When substitutional Fe in hcp Ru (No. 194) (1/36 substitution) is calculated with BLYP, the density of states N(E) averaged over approximately E_F ± 0.4 eV is 0.829 states/eV per atom, the spin polarisation of the electronic states near the Fermi level is -0.03 %, the net spin magnetization integrated over the cell is 1.668 μ_B and the maximum local spin moment is 1.956 μ_B.
We ran hybrid DFT (HSE06) on a Cd substitutional on In in Ag₆InAl (No. 148) (1/4 substitution) and found that its density of states N(E) averaged over approximately E_F ± 0.4 eV is 0.246 states/eV per atom.
When the (100) surface of Pt5Sn (C2/m) (4.2 Å film) is calculated with hybrid DFT (HSE06) (remark: doubtful: it includes the strain energy of another functional's geometry), the γ_surf is 1.96 J m-2.
We ran HSEsol on the (11-20) surface plane of Sc₂ZrN₂ (No. 166) (thickness t = 6.4 Å) and found that its density of states N(E) averaged over approximately E_F ± 0.2 eV is 0.379 states/eV per atom.
We ran HISS on the (110) surface of MgZrN2 (I41/amd) (14.1 Å film) and found that its calculated band gap is 2.38 eV.
We ran hybrid DFT (HSE06) on the (11-20) surface plane of SrFeO₆I (No. 149) (thickness t = 5.2 Å) (remark: not the ground state) and found that its ionization potential is 7.25 eV.
When Pd11In5 (P2/m) is calculated with DFT-PBEsol, the density of states N(E) averaged over approximately E_F ± 0.4 eV is 0.419 states/eV per atom.
We ran vdW-DF on Ag₁₂InSn₃ (No. 123) and found that its density of states N(E) averaged over approximately E_F ± 0.4 eV is 0.323 states/eV per atom.
We ran DFT (r2SCAN) on Pd₆CuIn₅ (No. 12) and found that its a-axis length is 7.898 Å, its unit-cell edge length b is 13.70 Å and its c-axis length is 4.537 Å.
When an As substitutional on Si in LiAlSi (No. 216) (1/16 substitution) is calculated with DFT (r2SCAN), the a-axis length is 5.918 Å, the average distance from the impurity site to the 8 nearest atoms is 2.625 Å and the change in average atomic volume is 0.000 %.
When the (110) surface plane of BaMgH₄ (No. 63) (thickness t = 3.9 Å) is calculated with hybrid DFT (HSE06), the γ_surf is 0.49 J m-2.
When neutral antisite Cu on the Pt sublattice in WPt₄Cu₃ (No. 12) (simulation box of 32 atoms) is calculated with DFT (r2SCAN), the average outward displacement of the defect's nearest neighbors is -0.032 Å and the largest displacement magnitude among host-lattice atoms is 0.057 Å.
When Sb substituting for Si in Mg2Si (Pnma) (1 in 16) is calculated with DFT (r2SCAN), the ΔE_sub is -0.78 eV.
We ran DD-r2SCANH on BaHf₂O₅ (No. 12) and found that its calculated max. energy gap near E_F is 6.283 eV and its calculated energy gap between occupied and unoccupied states is 6.283 eV.
When P substituting for Al (site 2 of 2) in SrAl4O7 (C2/c) (1 in 16) is calculated with MACE-MPA-0 (machine-learned potential), the ΔE_sub is 4.92 eV.
We ran r2SCAN+rVV10 on the (010) surface of In2GaAlS6 (C2/c) (7.8 Å film) and found that its γ_surf is 0.44 J m-2.